{"compound": "Ta2V3Si", "space_group": "P63/mmc", "method": "linear response in r2SCAN", "e-ph coupling parameter λ from the r²SCAN meta-GGA": 0.81}
{"compound": "LaPtCuSn2", "space_group": "P21/m, no. 11", "method": "linear response in r2SCAN", "e-ph coupling parameter λ from the r²SCAN meta-GGA": 0.47}